DFT results

formula; symmetry; case; functional; shortest Pd–O separation, defect charge -3 [angstrom]; Pd off-site displacement, q = -3 [angstrom]
WO₃; P2₁/c, #14; Pd_W defect; r2SCAN; 1.95; 0.21